First-principles data

r2SCAN predicts that the (312) Ta$_2$B surface in #140 has a work function of 4.1 eV.
r2SCAN gives a LaNd<sub>2</sub>Co(0 1 0) slab in Pnma a surface energy of 0.8 J/m2.